Simulation summary

1. yttrium tungsten oxide Y6WO12 (No. 148): DFT-HSE06 theoretical band gap 4.48 eV
2. intermetallic VAu4 (No. 12), +3% isotropic strain within the (100) plane: r²SCAN-L theoretical band gap 0.00 eV
3. potassium calcium hafnium oxide KCaHf2O6 (No. 65): DFT-PBEsol theoretical band gap 0.00 eV
4. C11H7N (No. 4), 1.5 GPa: HSE06+D3 theoretical band gap 3.33 eV
5. V2ReS6 (Cm), +1.5% uniaxial strain along [010]: HSEsol+SOC theoretical band gap 0.00 eV
6. titanium bismuth antimonide TiBi2Sb (No. 36): DFT-HSE06 theoretical band gap 0.00 eV
7. Al2AsGaN2 (No. 156), +1.5% isotropic strain within the (10-10) plane: HSE12s theoretical band gap 0.00 eV
8. lithium osmium chloride LiOsCl6 (No. 166), 1 GPa: DFT-HSE06 theoretical band gap 1.70 eV